DFT results

niobium aluminum nitride (Nb2AlN3) (C2/m, monoclinic), (100) face, 14.0 Å film
functional: PBEsol
mean distance to the nearest neighbour: 2.038 Å
distance between the film's outermost nuclei: 12.34 Å
shortest distance between two atoms: 1.954 Å